Simulation summary

With r2SCAN meta-GGA, we obtain for LuCoRuSn [F-43m] (NM calculation) an atomic volume of 16.3 A^3/atom. With HSE06 hybrid DFT, we obtain for Tl2ReCl6 [Fm-3m] a calculated band-gap energy of 2.67 eV. With HSE06 hybrid DFT, we obtain for PdGeTeO6 [P312] a calculated band-gap energy of 3.43 eV. With HSE06 hybrid DFT, we obtain for BaSrTiO4 [P21] a calculated minimum direct energy gap of 5.18 eV. With r2SCAN meta-GGA, we obtain for ThFe12 [I4/mmm] an atomic volume of 13.5 A^3/atom. Calculations on Nb2SiTe4 [P21/c] with r2SCAN meta-GGA yield a density of 6.25 g/cm3, an E_hull (compound itself excluded from the hull) of -30 meV per atom and a cohesive energy of 4.36 eV atom⁻¹. Calculations on paratellurite (tellurium(IV) oxide) with HSE06 hybrid DFT yield a calculated band-gap energy of 4.14 eV. Measurements on TeO2 (P41212) find an optical gap of 3.75 eV (α). Calculations on barium metaborate [C2/c] with HSE06 hybrid DFT yield a calculated minimum direct energy gap of 6.53 eV.